Calculated properties

Q: What does DFT (LDA) give for Ti2SiSn [I-4m2]?
A: The volume per atom is 16 Å³ per atom.

Q: What does r²SCAN0 give for AgTlSe2O8 [C2/m]?
A: The calculated direct band gap is 2.777 eV.

Task: estimate the MACE-MPA-0 (machine-learned potential) result for CaMg2CdO4 [Cmmm].
Answer: maximum zone-centre phonon frequency ω_max of the modelled cell 555.4 cm^-1 and mixing energy relative to Mg3CdO4 and Ca3CdO4 in the Cmmm structure 105.8 meV/atom

Task: estimate the DFT-r2SCAN result for AuAgIn3Sn [Pmm2] (under 3 GPa pressure).
Answer: average DOS within approximately ±0.2 eV of the Fermi level 0.344 states/eV per atom